First-principles data

PBE0-D3(BJ) on r2SCAN+rVV10 geometries predicts that the reaction Si-O + HBr → Si-Br + H-O of one molecule with one Si-O bond in SiO2 with an amorphous structure (attack on Si bonded to 4 O, cleaving one typical 1.6 Å bond to O that bridges 2 Si at 165°) (remark: the same calculation in r2SCAN+rVV10 missed its lab check on reaction energies; a learned potential made the glass; the attacked bond doesn't fully break) has a product-state energy with the free molecule plus empty glass as the zero of energy (negative = more stable) of 1.16 eV.
rev-vdW-DF2 gives the Langmuir–Hinshelwood step cyclo[CCCH(O)CHCH](a) + O(a) → cyclo[CCCCH(O)CH](a) + OH(a) over Ru(10-15) (remark: not checked against measurements) a Δ_rE for separately adsorbed species of 0.44 eV.
rev-vdW-DF2//r2SCAN+rVV10 gives the reaction MoCl5 → MoCl4* + Cl* at a full inhibitor layer of pyrrole (bound by pyrrole → C4H4N* + ½ H2; 4.6 per nm²) on clean (110) surface of molybdenum (1.54 nm² supercell) (remark: not checked against measurements; the inhibitors move aside, over an unknown barrier) an energy of the adsorbed products relative to the separated reactants of -1.79 eV.
rev-vdW-DF2 gives CH2CH* dissociation to CH2C* + H* at the (111) surface of copper (remark: not checked against measurements) a Δ_rE for separately adsorbed species of 0.33 eV.